{"formula": "reaction Ti(CH3)* + H* → Ti* + CH4* on Si/Ti-terminated C54-TiSi2(131) (axes a < b < c)", "xc": "r²SCAN+rVV10//rev-vdW-DF2", "remark": "the same calculation in rev-vdW-DF2 missed its lab check; the saddle is only one stage's, and another may be higher; DFT didn't follow the whole path", "energy barrier measured from the isolated adsorbed reactants [eV]": 0.92}
{"formula": "clean (111) surface of Pt", "case": "reaction Me* → CH2* + H* (ligand's decomposition on a metal; following CH4 → Me* + H), 1.07 nm² cell", "xc": "r²SCAN+rVV10", "remark": "its electronic state is in doubt", "ΔZPE‡ [eV]": -0.12, "zero-point vibrational contribution to the energy of reaction [eV]": -0.14}
{"formula": "polar orthorhombic (Pca21) Hf0.5Zr0.5O2 with Sr on 3.12% of the cation sites and compensating vacancies on 1.56% of the O sites", "case": "(001) film at -3% biaxial strain, one quasi-random Zr16Hf15SrO63 cell, uniform polarization reversal with the polar and spacer layers swapping roles", "xc": "r2SCAN", "remark": "not checked against measurements", "transition-state energy for polarization switching, relative to the initial polar state [meV per formula unit]": 69.0, "reaction energy of polarization switching, E_final − E_initial, without dopant rearrangement [meV per formula unit]": 29.8, "Ps along c (ΔP/2) [μC/cm2]": 56.9}
{"formula": "V_O near the a-Al2O3/1L-WSe2 interface", "case": "1.7 Å into the amorphous Al2O3 from interface 1, total charge +2, reaction: H in the O vacancy + H on a nearby anion → the vacancy + H2", "xc": "HISS + transition-state theory with a kT/h prefactor", "remark": "one path at one site in one model; may include a change elsewhere in the stack; a higher saddle may be missing; more than one step, with one saddle converged; the reactants have a lower arrangement; not checked against measurements", "log10 kf (kf in s⁻¹, ZPE-corrected) at 125 °C": -1.5, "log10 kf (kf in s⁻¹, ZPE-corrected) at 400 °C": 4.6}
{"formula": "the reaction CoCp(CO)2* + O* → Co(CO)2* + cyclo[CH(O)CHCHCHCH]* on Co(0001)", "xc": "optB88-vdW//rev-vdW-DF2", "remark": "this method puts whole depositions too far uphill", "reaction energy for separately adsorbed reactants and products [eV]": 1.16}
{"formula": "zinc-blende AlP", "sg": "F-43m", "case": "Al-site Ru, charge +1, no free-carrier scattering, 1e20 defects/cm³", "xc": "HSE06 (partly with r²SCAN force constants) + T-matrix and Boltzmann transport", "remark": "the same calculation in r2SCAN missed its lab check on dopants that give free carriers; the defect's scattering is probably a little low", "phonon thermal conductivity kph at 300 K for a Casimir length of 20 nm [W/m-K]": 10.8, "phonon thermal conductivity kph at 300 K for a Casimir length of 100 nm [W/m-K]": 21.1, "phonon thermal conductivity kph at 300 K for a Casimir length of 1000 nm [W/m-K]": 34.0}
{"formula": "amorphous mixed oxide of indium, gallium and zinc in the atomic proportions 2:3:1", "case": "O atom (bonded to 3 Ga; 2.54 Å from the defect) at interstitial H (charge +1; as a hydroxyl; nearest metals Ga at 2.4 Å, Ga at 2.5 Å, In at 2.7 Å, Ga at 2.9 Å and Ga at 3.0 Å)", "xc": "LAK on r²SCAN geometries", "remark": "such values missed their lab check; a learned potential made the glass; the sign means little, as η is near 1", "¹⁷O quadrupolar coupling constant C_Q [MHz]": 3.81}
{"formula": "Si3≡C• dangling bond near the SiO2/4H-SiC polar-face interfaces, model 4", "case": "0.7 Å into the 4H-SiC from interface 2, the C face, (000-1), of 4H-SiC against SiO2, total charge 0, reaction: C• + H2 → C-H + H", "xc": "HISS + transition-state theory with a kT/h prefactor", "remark": "one path at one site in one model; the same calculation in HSE06 missed its lab check", "log10 kf (kf in s⁻¹, ZPE-corrected) at 125 °C": 7.9, "log10 kf (kf in s⁻¹, ZPE-corrected) at 400 °C": 10.2, "common logarithm of the zero-point-corrected back-reaction rate in s⁻¹ at 125 °C": 8.3, "common logarithm of the zero-point-corrected back-reaction rate in s⁻¹ at 400 °C": 10.4}
{"formula": "individual palladium adatom on the surface of monolayer 1T-HfS2", "xc": "rev-vdW-DF2", "remark": "the same calculation in r2SCAN+rVV10 missed its lab check on barriers", "lowest hopping diffusion barrier [eV]": 0.656}
{"formula": "the reactant complex of the gas-phase protolysis SiBr(OH)3 + H2O → Si(OH)4 + HBr", "case": "singlet", "xc": "PW6B95-D3(BJ)//ωB97X-D3(BJ)", "remark": "not checked against measurements", "H_rel (298 K, separated reactants as zero) [kJ/mol]": -26.4}
{"formula": "first intermediate in the aqueous cleavage of the Si-O bond of Si(OH)3-OB(OH)3⁻ (a cluster model of borosilicate glass) by F⁻ with NH4⁺", "case": "3 further explicit waters, etchant at 1 mol/L, its parts already together, associative path; at this point: adduct", "xc": "B3LYP-D4/C-PCM", "Si–O_LG distance (LG: leaving group) [angstrom]": 1.720, "Si-F bond length (entering group) [angstrom]": 1.775, "bond angle between the newly attached and departing groups [degrees]": 176}
{"formula": "layered hexagonal (held flat) AlN with Mg on 16.7% of the cation sites and Si on 16.7% of the cation sites", "case": "clamped to the wurtzite phase's (0001) plane at +3% biaxial strain, one quasi-random Al32Mg8Si8N48 cell", "xc": "HSE06 on r²SCAN+rVV10 geometries", "remark": "not checked against measurements", "highest occupied eigenvalue with the wurtzite film's set to zero (anion alignment) [eV]": 0.62, "conduction-band edge referenced to that of the wurtzite film, with anion-site alignment [eV]": 0.79}